Calculated properties

formula  symmetry  method  result
SiAsCl  R3m, no. 160  r2SCAN with spin–orbit coupling  magnitude of the valence-band spin splitting 0.00 meV; spin splitting Δ_CB 4 meV
C10H7BF2  P21/c  r2SCAN with spin–orbit coupling  magnitude of the valence-band spin splitting 0.00 meV; valence-band spin-splitting coefficient α 0.00 eV Å; spin splitting Δ_CB 0.00 meV; spin-splitting coefficient α_CB 0.00 eV Å
C2H8CdCl3N  P21/c, no. 14  r2SCAN with spin–orbit coupling  magnitude of the valence-band spin splitting 0.00 meV; valence-band spin-splitting coefficient α 0.00 eV Å; spin splitting Δ_CB 0.00 meV; spin-splitting coefficient α_CB 0.00 eV Å
C8H24O4P2S  P42/nmc, no. 137  r2SCAN with spin–orbit coupling  magnitude of the valence-band spin splitting 0.00 meV; valence-band spin-splitting coefficient α 0.00 eV Å; spin splitting Δ_CB 0.00 meV; spin-splitting coefficient α_CB 0.00 eV Å
C7H8O2S  P21/c, no. 14  r2SCAN with spin–orbit coupling  magnitude of the valence-band spin splitting 0.00 meV; valence-band spin-splitting coefficient α 0.00 eV Å; spin splitting Δ_CB 0.00 meV; spin-splitting coefficient α_CB 0.00 eV Å
C8H6N4OS  P-1  r2SCAN with spin–orbit coupling  magnitude of the valence-band spin splitting 0.00 meV; valence-band spin-splitting coefficient α 0.00 eV Å; spin splitting Δ_CB 0.00 meV; spin-splitting coefficient α_CB 0.00 eV Å
BaZnOS  Pca21  r2SCAN with spin–orbit coupling  magnitude of the valence-band spin splitting 4 meV; valence-band spin-splitting coefficient α 0.06 eV Å; spin splitting Δ_CB 0.00 meV
CsAg2BiCl6  R3, no. 146  r2SCAN with spin–orbit coupling  magnitude of the valence-band spin splitting 42 meV; spin splitting Δ_CB 25 meV
KY(BH4)4  Cmcm  r2SCAN with spin–orbit coupling  magnitude of the valence-band spin splitting 0.00 meV; valence-band spin-splitting coefficient α 0.00 eV Å; spin splitting Δ_CB 0.00 meV; spin-splitting coefficient α_CB 0.00 eV Å
CeSe2I2  C2/m, no. 12  r2SCAN with spin–orbit coupling  magnitude of the valence-band spin splitting 0.00 meV; valence-band spin-splitting coefficient α 0.00 eV Å; spin splitting Δ_CB 0.00 meV; spin-splitting coefficient α_CB 0.00 eV Å
FrTlCl3  R-3, no. 148  r2SCAN with spin–orbit coupling  magnitude of the valence-band spin splitting 0.00 meV; valence-band spin-splitting coefficient α 0.00 eV Å; spin splitting Δ_CB 0.00 meV; spin-splitting coefficient α_CB 0.00 eV Å
Na2CdGeSe4  C2, no. 5  r2SCAN with spin–orbit coupling  magnitude of the valence-band spin splitting 32 meV; valence-band spin-splitting coefficient α 0.32 eV Å; spin splitting Δ_CB 0.00 meV; spin-splitting coefficient α_CB 0.09 eV Å
CsRb2Bi2Cl9  P-3m1  r2SCAN with spin–orbit coupling  magnitude of the valence-band spin splitting 0.00 meV; valence-band spin-splitting coefficient α 0.00 eV Å; spin splitting Δ_CB 0.00 meV; spin-splitting coefficient α_CB 0.00 eV Å
C6H6LaNO8S  P-1, no. 2  r2SCAN with spin–orbit coupling  magnitude of the valence-band spin splitting 0.00 meV; valence-band spin-splitting coefficient α 0.00 eV Å; spin splitting Δ_CB 0.00 meV; spin-splitting coefficient α_CB 0.00 eV Å
Pb3Se2At2  C2/m, no. 12  r2SCAN with spin–orbit coupling  magnitude of the valence-band spin splitting 0.00 meV; valence-band spin-splitting coefficient α 0.00 eV Å; spin splitting Δ_CB 0.00 meV; spin-splitting coefficient α_CB 0.00 eV Å
C12H14O6  P21/c, no. 14  r2SCAN with spin–orbit coupling  magnitude of the valence-band spin splitting 0.00 meV; valence-band spin-splitting coefficient α 0.00 eV Å; spin splitting Δ_CB 0.00 meV; spin-splitting coefficient α_CB 0.00 eV Å
C8H9BF5NS  P-1, no. 2  r2SCAN with spin–orbit coupling  magnitude of the valence-band spin splitting 0.00 meV; valence-band spin-splitting coefficient α 0.00 eV Å; spin splitting Δ_CB 0.00 meV; spin-splitting coefficient α_CB 0.00 eV Å
Rb2AlH5  P4/mmm, no. 123  r2SCAN with spin–orbit coupling  magnitude of the valence-band spin splitting 0.00 meV; valence-band spin-splitting coefficient α 0.00 eV Å; spin splitting Δ_CB 0.00 meV; spin-splitting coefficient α_CB 0.00 eV Å
Rb2ZrCl2F4  C2/m, no. 12  r2SCAN with spin–orbit coupling  magnitude of the valence-band spin splitting 0.00 meV; valence-band spin-splitting coefficient α 0.00 eV Å; spin splitting Δ_CB 0.00 meV; spin-splitting coefficient α_CB 0.00 eV Å
Rb3NaCe2Se6  C2/m, no. 12  r2SCAN with spin–orbit coupling  magnitude of the valence-band spin splitting 0.00 meV; valence-band spin-splitting coefficient α 0.00 eV Å; spin splitting Δ_CB 0.00 meV; spin-splitting coefficient α_CB 0.00 eV Å
Rb5SbO4Br2  Amm2, no. 38  r2SCAN with spin–orbit coupling  magnitude of the valence-band spin splitting 0.00 meV; spin splitting Δ_CB 0.00 meV
N2SeS2O2  C2/c, no. 15  r2SCAN with spin–orbit coupling  magnitude of the valence-band spin splitting 0.00 meV; valence-band spin-splitting coefficient α 0.00 eV Å; spin splitting Δ_CB 0.00 meV; spin-splitting coefficient α_CB 0.00 eV Å
Zr2N2S  P-3m1  r2SCAN with spin–orbit coupling  magnitude of the valence-band spin splitting 0.00 meV; valence-band spin-splitting coefficient α 0.00 eV Å; spin splitting Δ_CB 0.00 meV; spin-splitting coefficient α_CB 0.00 eV Å
SrPdO3  P63mc, no. 186  r2SCAN with spin–orbit coupling  magnitude of the valence-band spin splitting 0.00 meV; spin splitting Δ_CB 0.00 meV
Mg2PH  R-3m, no. 166  r2SCAN with spin–orbit coupling  magnitude of the valence-band spin splitting 0.00 meV; valence-band spin-splitting coefficient α 0.00 eV Å; spin splitting Δ_CB 0.00 meV; spin-splitting coefficient α_CB 0.00 eV Å
LiH2At  Cmcm, no. 63  r2SCAN with spin–orbit coupling  magnitude of the valence-band spin splitting 0.00 meV; valence-band spin-splitting coefficient α 0.00 eV Å; spin splitting Δ_CB 0.00 meV; spin-splitting coefficient α_CB 0.00 eV Å
Sr2CeCu2Se5  C2/m, no. 12  r2SCAN with spin–orbit coupling  magnitude of the valence-band spin splitting 0.00 meV; valence-band spin-splitting coefficient α 0.00 eV Å; spin splitting Δ_CB 0.00 meV; spin-splitting coefficient α_CB 0.00 eV Å
Ra2OIF  C2/m  r2SCAN with spin–orbit coupling  magnitude of the valence-band spin splitting 0.00 meV; valence-band spin-splitting coefficient α 0.00 eV Å; spin splitting Δ_CB 0.00 meV; spin-splitting coefficient α_CB 0.00 eV Å
BaCeP2  R-3m, no. 166  r2SCAN with spin–orbit coupling  magnitude of the valence-band spin splitting 0.00 meV; valence-band spin-splitting coefficient α 0.00 eV Å; spin splitting Δ_CB 0.00 meV; spin-splitting coefficient α_CB 0.00 eV Å
C8H18I4Si2  P-1  r2SCAN with spin–orbit coupling  magnitude of the valence-band spin splitting 0.00 meV; valence-band spin-splitting coefficient α 0.00 eV Å; spin splitting Δ_CB 0.00 meV; spin-splitting coefficient α_CB 0.00 eV Å
CuNb13O33  C2/m, no. 12  r2SCAN with spin–orbit coupling  magnitude of the valence-band spin splitting 0.00 meV; valence-band spin-splitting coefficient α 0.00 eV Å; spin splitting Δ_CB 0.00 meV; spin-splitting coefficient α_CB 0.00 eV Å
C8H14ClN3O4  P-1, no. 2  r2SCAN with spin–orbit coupling  magnitude of the valence-band spin splitting 0.00 meV; valence-band spin-splitting coefficient α 0.00 eV Å; spin splitting Δ_CB 0.00 meV; spin-splitting coefficient α_CB 0.00 eV Å